orthorhombic SrCaIr$_{4}$Ge$_{4}$ [Cmmm], +0.5% (001) biaxial strain by DFT (r2SCAN) -> a 5.940 Å, cell length b 10.61 Å, c-axis length 5.898 Å, D$_{calc}$ 10.60 g/cc, nearest-neighbor distance averaged over all atoms 2.616 Å, smallest first-neighbour distance of germanium 2.458 Å
orthorhombic AuZn$_{4}$ [Immm], using the AuAg$_{4}$ cell parameters by DFT-PBEsol -> lowest zone-center optical phonon frequency (negative if imaginary) 21.24 1/cm